HSE06-D3(BJ)//r2SCAN+rVV10 run on bare rutile TiO2(110), ligand transfer O* + COF2 → O-COF* + F*, which hands F to a top Ti atom (originally bonded to 5 O), 1.15 nm² cell (remark: not checked against measurements; sensitive to the slab's thickness) finished: adsorption energy before reaction (negative if bound) = -1.22 eV, reaction energy relative to the separated reactants = -2.37 eV
HSE06-D3(BJ)//r2SCAN+rVV10 with a ωB97M-V cluster correction run on (0001)-oriented beta-Si₃N₄ with surface concentrations of 6.0 NH₂/nm2 and 6.0 NH/nm2, reaction N-SiH2(NEt2)* + NH2 → N-SiH2(NEtCHMe)* + NH3 (hydrogen abstraction by a radical; following N-H* + SiH2(NEt2)2 → N-SiH2(NEt2)* + HNEt2; the grafted Si is bonded to one NH of the surface), slab area 1.50 nm² per cell (remark: not checked against measurements; no other adsorption site was searched) finished: reactant adsorption energy (negative if bound) = 0.00 eV
RPBE//r2SCAN+rVV10 run on α-cristobalite SiO2(101) with 4.9 single silanols per nm², reaction O-H* + BEt3 → O-BEt2* + C2H6 (first ligand exchange), 1.63 nm² cell (remark: not checked against measurements) finished: reactant adsorption energy (negative if bound) = 0.44 eV, E(separated products) − E(separated reactants) = -1.18 eV, energy of reaction ΔEr at the most favourable site studied (reactants and products both separated) = -1.19 eV, reaction energy ΔE from non-interacting reactants to adsorbed products, desorption not included = -0.86 eV, desorption energy E_des of the gaseous product = -0.32 eV
ωB97M-V//r2SCAN+rVV10 run on Ge(100)-(2×1), with one SH and one H on each dimer, and every SH on the same side of the row, reaction S-H* + ZnEt2 → S-ZnEt* + C2H6 (first ligand exchange), 1.28 nm² cell (remark: not checked against measurements) finished: adsorption energy before reaction (negative if bound) = -0.69 eV, energy of reaction between isolated reactants and isolated products = -1.74 eV, energy of reaction from isolated reactants to isolated products, at the best site identified = -1.89 eV, product-complex energy relative to the separated reactants (products adsorbed, not yet desorbed) = -2.01 eV, E_des of the gaseous product = 0.27 eV
HSE06-D3(BJ)//r2SCAN+rVV10 run on hydrogen-passivated germanium (001) surface with 2×1 periodicity, reaction SiH4(g) + H* → SiH3* + H2(g) (exchange with a surface group; the molecule's Si atom gives one of its own H atoms to the leaving group, and takes the surface's) at a surface Sn atom next to Ge, periodic surface cell, 2.56 nm² (remark: not checked against measurements) finished: adsorption energy before reaction (negative if bound) = -0.30 eV, energy of reaction between isolated reactants and isolated products = -0.42 eV, product-complex energy relative to the separated reactants (products adsorbed, not yet desorbed) = -0.50 eV, E_des of the gaseous product = 0.08 eV
HSE06-D3(BJ)//r2SCAN+rVV10 run on hydroxylated α-Al₂O₃(0001), with 15.3 bridging OH per nm², reaction O-H* + As(NMe2)3 → O-As(NMe2)2* + HNMe2 (first ligand exchange), slab area 1.37 nm² per cell (remark: not checked against measurements) finished: reactant adsorption energy (negative if bound) = -0.81 eV, E(separated products) − E(separated reactants) = -0.60 eV, energy of reaction ΔEr at the most favourable site studied (reactants and products both separated) = -0.71 eV, reaction energy ΔE from non-interacting reactants to adsorbed products, desorption not included = 0.39 eV
rev-vdW-DF2//r2SCAN+rVV10 run on fluorinated (-111) facet of m-HfO₂ carrying 18.3 F per square nanometre, ligand transfer F* + SiF2Cl2 → Cl* + SiF3Cl, which hands Cl to a top Hf atom (originally bonded to 5 F and 3 O), 1.31 nm^2 surface supercell (remark: not checked against measurements; the starting site has a lower form; the surface is metastable, as it has a lower form) finished: adsorption energy before reaction (negative if bound) = -0.35 eV, final-state energy before desorption, relative to the separated reactants = 0.15 eV, E_rxn for the most stable form of the surface found, isolated reactants to isolated products = -0.09 eV
RPBE//r2SCAN+rVV10 run on pristine Ti(0001) surface, reaction N2H4 → NHNH2* + H* (dissociative adsorption), periodic surface cell, 1.19 nm² (remark: not checked against measurements; its electronic state is in doubt; may bind too weakly, as it quenches the slab's magnetism in r2SCAN+rVV10; r2SCAN+rVV10's magnetism here may be an artefact) finished: adsorption energy before reaction (negative if bound) = -0.79 eV
HSE06-D3(BJ)//r2SCAN+rVV10 with a CCSD(T) cluster correction run on H-terminated Si(111) (one H per surface Si atom), etch step (*Si)3SiI + HI(g) → (*Si)2SiI2 + *SiH (HI breaking the Si-Si back bond), supercell cross-section 1.15 nm² (remark: not checked against measurements) finished: reactant adsorption energy (negative if bound) = -0.23 eV, product energy relative to the separated reactants = 0.71 eV
rev-vdW-DF2//r2SCAN+rVV10 run on pristine Au(111) surface, reaction WF6 → WF5* + F* (dissociative adsorption), periodic surface cell, 1.16 nm² (remark: not checked against measurements) finished: adsorption energy before reaction (negative if bound) = -0.24 eV
rev-vdW-DF2//r2SCAN+rVV10 run on hydroxylated hexagonal La2O3(0001), with 10.0 OH per nm², etch step HF(g) → F (on 1 La) + H (on 1 OH), with the surface's La-O parted (HF splitting its H-F bond, starting over La and O), supercell cross-section 1.20 nm² (remark: not checked against measurements; the surface has many forms, and lower ones may exist; the surface is metastable, as it has a lower form) finished: reactant adsorption energy (negative if bound) = -0.68 eV, product energy relative to the separated reactants = -1.10 eV
HSE06-D3(BJ)//r2SCAN+rVV10 run on clean wurtzite ZnO(10-10) surface, reaction AlMe3 → AlMe2* + Me* (dissociative adsorption), periodic surface cell, 1.34 nm² (remark: not checked against measurements) finished: adsorption energy before reaction (negative if bound) = -2.57 eV, reaction energy from separated reactants to product = -1.10 eV, energy of the product at the best site found, relative to the separated reactants = -2.84 eV